formula	space group	system	functional	remark	weakest principal silicon-29 hyperfine coupling [MHz]	middle principal silicon-29 HFC value by magnitude [MHz]	²⁹Si HF tensor principal value A<sub>ii</sub> (largest in magnitude) [MHz]
4H-SiC	P6<sub>3</sub>mc, No. 186	P at the Si position neighboring a C-on-Si antisite, 4H polytype, charge 0, spin 1/2, on the quasi-cubic site of Si and the quasi-cubic site of Si, about C1 symmetry, nucleus: Si with 4 C at 1.88 to 1.90 Å, 2.67 Å from the atom with the most spin	DFT-HSE06	this charge is never the stable one; the isotropic part lacks core polarization	-47.7	-48.9	-57.7